Computed values

ordered WS<sub>1.25</sub>Se<sub>0.75</sub> in Pm, Pm ordering, 55% unlike pairs
functional: PET-OMat-S (machine-learned potential)
remark: doubtful: it includes the strain energy of another functional's geometry
ΔE relative to the Pm ordered structure (35% unlike pairs): -7.776 meV/atom